Task: estimate the DFT (r2SCAN) result for the Mg-Mg pair (Mg_Hf–Mg_Hf) in baddeleyite-type hafnium(IV) oxide (charge -2).
Answer: Bader charge on a single O atom at 3.1 Å from the defect centre, the lower of 2 distinct values there -1.36 e, O QTAIM charge (single atom, 3.1 Å from the defect centre, higher-valued of 2 site types there) -0.77 e, Bader effective charge of an individual O atom at a distance of 3.2 Å from the defect center -1.33 e, Bader effective charge of an individual O atom at a distance of 3.8 Å from the defect center -1.38 e, Bader effective charge of an individual O atom at a distance of 3.9 Å from the defect center -1.37 e and Bader effective charge of an individual Hf atom at a distance of 4.0 Å from the defect center 2.64 e

Q: What does r²SCAN on r²SCAN+rVV10 geometries give for an O atom (in a molecule with no bond to the surface; bonded to C; accepting 2 H bonds from O) of intact adsorbed 2,2,6,6-tetramethyl-3,5-heptanedione (enol) on low-cristobalite SiO2 (101) facet carrying trimethylsilyloxy groups at 2.4/nm² and OH at 2.4/nm² (coverage 0.61 per nm²) (remark: one of several forms of this termination)?
A: The atoms-in-molecules (AIM) charge on O in the ground state is -1.20 e, the Q_Bader of O (final state, incl. core-hole charge) is -0.72 e and the Bader electrons gained by the adsorbate upon core-hole creation (overestimates the charge transfer) is 0.08.

Q: What does DFT (r2SCAN) give for a Bi-on-La substitution (Bi_La) in hexagonal lanthanum sesquioxide (charge +2, on the O site with 4 La at 2.37 to 2.45 Å)?
A: The Bader effective charge of an individual O atom at a distance of 1.6 Å from the defect center is -1.35 e, the mean QTAIM charge q(O) of 3 atoms 2.2 Å from the centre of the defect is -1.26 e, the Bader effective charge of an individual La atom at a distance of 2.6 Å from the defect center is 2.10 e, the mean QTAIM charge q(La) of 2 atoms 2.7 Å from the centre of the defect is 2.10 e, the q_Bader(O) at 3.8 Å from the defect centre (mean of 3 atoms, lower-valued of 2 distinct sets there) is -1.41 e and the average Bader charge of 3 O atoms 3.8 Å from the defect center (higher-valued of 2 types at that distance) is -1.29 e.

Task: estimate the DFT (r2SCAN) result for the Cl-Be pair (Cl_O–Be_Ga) in β-gallium sesquioxide (charge +2, on the O site with 3 Ga at 1.84 to 1.94 Å and the Ga site with 4 O at 1.84 to 1.87 Å) (remark: the ground state's spin is unsure).
Answer: mean QTAIM charge q(O) of 4 atoms 4.0 Å from the centre of the defect -1.29 e, Bader effective charge of an individual Ga atom at a distance of 4.0 Å from the defect center 1.90 e and Bader effective charge of an individual Ga atom at a distance of 4.3 Å from the defect center 1.95 e

Q: What does DFT (r2SCAN) give for Sr on La's site next to a vacancy of O in rhombohedral LaAlO3 (R-3c) (charge +1)?
A: The mean QTAIM charge q(O) of 2 atoms 4.2 Å from the centre of the defect is -1.57 e.

Task: estimate the DFT (r2SCAN) result for the H-Sc pair (H_i–Sc_Hf) in ordered Hf0.5Zr0.5O2 (No. 7) (polar orthorhombic phase, Hf and Zr in alternate (001) planes, charge 0, atom: O with 1 H at 0.97 Å, 1 Sc at 2.17 Å, 1 Hf at 2.24 Å and 1 Zr at 2.31 Å, 1.0 Å from the defect).
Answer: QTAIM atomic charge of O in the ground state -1.35 e and Bader charge difference Δq of O (defective minus pristine crystal) -0.03 e

Q: What does DFT (r2SCAN) give for the Zr-Hf pair (Zr_Y–Hf_Y) in C-type yttrium sesquioxide (charge 0, on the Y site with 6 O at 2.25 to 2.33 Å)?
A: The Bader effective charge of an individual O atom at a distance of 3.9 Å from the defect center is -1.43 e, the Bader effective charge of an individual O atom at a distance of 4.2 Å from the defect center is -1.43 e, the Bader effective charge of an individual O atom at a distance of 4.3 Å from the defect center is -1.45 e, the Bader effective charge of an individual Y atom at a distance of 4.9 Å from the defect center is 2.21 e and the Bader effective charge of an individual Y atom at a distance of 5.0 Å from the defect center is 2.20 e.

Q: What does DFT (r2SCAN) give for the O-N pair (O_P–N_P) in gallium monophosphide (charge +1, atom: O with 3 Ga at 2.01 Å, part of the defect)?
A: The QTAIM atomic charge of O in the ground state is -1.18 e.

Task: estimate the r²SCAN on r²SCAN+rVV10 geometries result for a surface O atom (bonded to 3 Al; accepting an H bond from N; 2.5 Å below the adsorbate-free surface's top heavy atom) beside reacted ZrCp(NMe2)3 (turned into C11H24N3Zr (with H from the slab, on O)) on amorphous Al2O3 with 7.2 OH groups/nm² (coverage 0.45 per nm²) (remark: one small patch, and a learned potential made the glass; the surface is metastable, as it has a lower form; other products may be lower).
Answer: atoms-in-molecules (AIM) charge on O in the ground state -1.62 e and Q_Bader of O (final state, incl. core-hole charge) -0.92 e

Q: What does r²SCAN on r²SCAN+rVV10 geometries give for a surface O atom (bonded to H and Zr, and to Ta of the adsorbate; donating an H bond to O; 0.9 Å above the adsorbate-free surface's top heavy atom) beside reacted Ta(NMe2)5 (turned into C10H31N5Ta (with H from the slab, on O)) on hydroxylated (-111) face of monoclinic-phase ZrO2 bearing 4.5 bridging OH groups per square nanometer (coverage 0.75 per nm²) (remark: other products may be lower)?
A: The atoms-in-molecules (AIM) charge on O in the ground state is -1.33 e and the Q_Bader of O (final state, incl. core-hole charge) is -0.87 e.

Task: estimate the r²SCAN on r²SCAN+rVV10 geometries result for a surface O atom (bonded to Ti, and to Ti of the adsorbate; 0.1 Å above the adsorbate-free surface's top heavy atom; one of 2 alike) beside the adsorbed product of the step O-H* + O-Ti(C5H5)(NMe2)2* → (O)2Ti(C5H5)(NMe2)* + HNMe2 (earlier: TiCp(NMe2)3 binds at O-H and loses NMe2 as HNMe2) on TiO2(001) (anatase, hydroxylated, terminal OH at 4.7 nm⁻²) (coverage 0.78 per nm²) (remark: the real surface's full reconstruction is left out; the product may have lower forms).
Answer: atoms-in-molecules (AIM) charge on O in the ground state -1.09 e and Q_Bader of O (final state, incl. core-hole charge) -0.70 e

Task: estimate the r²SCAN on r²SCAN+rVV10 geometries result for an O atom (in C4H10O3P; bonded to H and P) of reacted BuPO3H2 (split into C4H10O3P (on Ti) and H (on Ti)) on bare TiN(100) surface (coverage 0.56 per nm²) (remark: other products may be lower).
Answer: atoms-in-molecules (AIM) charge on O in the ground state -1.46 e